crystal  case  theory  remark  d_min(F–Mo), adsorbate F to surface Mo [Å]  d_min(F–Si), adsorbate F to surface Si [Å]  d_max(Mo-F) within the adsorbate [Å]
MoF6 on Mo3Si(110) with Si termination and an Cl precoverage of 7.4 per nm²  in-plane cell area 1.35 nm²  rev-vdW-DF2  the layer rearranges into a higher form than its reference, and a lower one may exist  2.11  1.75  2.19